Simulation summary

When TaNiB in Cmcm (at a pressure of 8 GPa) is calculated with DFT-r2SCAN, the maximum distance from B to its first-shell neighbors is 1.776 Å and the ΔV/V0 is -2.732 %. We ran DFT-PBEsol on Fe3B (triiron boride) in Pnma and found that its maximum distance from B to its first-shell neighbors is 2.462 Å. When C6H8B2O4 in P-1 (-1.2% biaxial strain in the (010) plane) is calculated with HSE06+D3, the maximum distance from B to its first-shell neighbors is 1.558 Å and the relative change in the (010) interplanar spacing is 1.561 %. We ran r2SCAN+D3(BJ) on C6H2B2Cl2O4 in P-1 (at a pressure of 2 GPa) and found that its maximum distance from B to its first-shell neighbors is 1.379 Å and its ΔV/V0 is -11.34 %. We ran r2SCAN+rVV10 on Ge2H12B2N2 in P21/c (at 3 GPa) and found that its maximum distance from B to its first-shell neighbors is 1.216 Å and its ΔV/V0 is -14.43 %.